Q: What does DFT (r2SCAN) give for TiV2Rh9 (P4/mmm)?
A: The formation energy per atom is -0.51 eV atom⁻¹.

Task: estimate the r2SCAN+rVV10 shifted to the HSE06 gap result for Ca5GeBr12 (C2/m).
Answer: optical absorption edge at 1 μm⁻¹ (direct transitions only) 4.49 eV, theoretical energy difference ΔE (absorption onset minus band gap) 0.00 eV, optical absorption edge at 10 μm⁻¹ (direct transitions only) 4.78 eV, direct absorption coefficient at 589 nm 0.00 per μm and ideal solar cell efficiency for a 0.5 μm thick absorber with direct absorption only 0.0 %

Q: What does r2SCAN+U give for LiFeGe2O6 (C2/c)?
A: The ratio of bulk to shear moduli (K/G) is 1.75, the longitudinal sound velocity vL is 5.91 km s⁻¹, the shear sound velocity is 3.37 km s⁻¹, the average speed of sound is 3.74 km s⁻¹, the Debye temperature is 502 K and the lower limit of lattice thermal conductivity is 1.4 W/(m K).

Q: What does DFT (r2SCAN) give for Mn2Fe3 (P4/mmm)?
A: The worst-axis ρ0λ is 29.7 ×10⁻¹⁶ Ω m² and the charge-current spin polarization Pj is 17 %.

Task: estimate the r2SCAN+U result for CaCu3(P2O7)2 (P21/c).
Answer: μ_0M_s 0.047 T

Task: estimate the hybrid DFT (HSE06) result for Cs3InCl4 (Cmcm).
Answer: theoretical band gap Eg 3.95 eV

Task: estimate the DFT (r2SCAN) result for Gd2W3O12 (C2/c).
Answer: O 2p electron count per atom (filled states) 4.8 and occupied O 2p band center relative to the valence band maximum -2.10 eV

Q: What does r2SCAN+U give for Na2Ni(CO3)2 (R-3)?
A: The magnetic moment is 0.00 μB per atom.

Task: estimate the DFT (r2SCAN) result for TaNb2Sn (Ama2).
Answer: elastic stiffness C44 64.7 GPa, elastic stiffness C55 21.2 GPa and elastic stiffness C66 22.0 GPa

Task: estimate the hybrid DFT (HSE06) result for BiCu2GaSe4 (I-42m).
Answer: theoretical band gap Eg 0.82 eV

Q: What does r2SCAN+rVV10 give for C4H20N4O6P2Zn (P21/c)?
A: The avg. Bader vol. (N) is 12.5 Å³, the avg. Bader vol. (H) is 4.0 Å³, the avg. Bader vol. (Zn) is 9.4 Å³, the avg. Bader vol. (C) is 9.8 Å³, the avg. Bader vol. (P) is 4.2 Å³ and the avg. Bader vol. (O) is 17.8 Å³.

Task: estimate the r2SCAN+rVV10 result for HoTeI (Pmmn).
Answer: hole effective mass along the a axis 0.25 m_e, b-axis hole effective mass 0.56 m_e and hole eff. mass (c direction) 40 m_e

Q: What does DFT (r2SCAN) give for TiAuIn2 (P4/mmm)?
A: The theoretical SOC-corrected band gap is 0.00 eV.

Q: What does DFT (r2SCAN) give for Na3Ca3InP4 (P63mc)?
A: The shear modulus μ is 17.7 GPa, the modulus of elasticity in tension is 46.4 GPa, the Poisson ratio is 0.31, the crystal density is 2.64 g/cm³, the bulk modulus −V(∂P/∂V) is 40.9 GPa and the elastic anisotropy (universal index) is 0.65.
In the lab, Na3Ca3InP4 (phase not stated) shows a density of 2.62 g/cm³ (200 K, hexagonal, X-ray density).

Q: What does r2SCAN+rVV10 give for K4CePu3S8 (R-3m)?
A: The electron effective mass for density of states calculations is 14 m_e, the electron effective density of states (Nc) at 300 K is 1.3e+21 cm⁻³, the separation between the lowest conduction band and the next one of the same spin is 0.00 eV, the separation between the spin-up and spin-down conduction band minima is 0.84 eV, the hole density-of-states effective mass is 14 m_e and the NV (300 K) is 1.3e+21 cm⁻³.

Task: estimate the DFT (r2SCAN) result for La3Ir2Ga4 (C2/m).
Answer: shear modulus μ 28.1 GPa, modulus of elasticity in tension 75.2 GPa, Poisson ratio 0.34, crystal density 8.82 g/cm³, bulk modulus −V(∂P/∂V) 71.4 GPa and elastic anisotropy (universal index) 0.65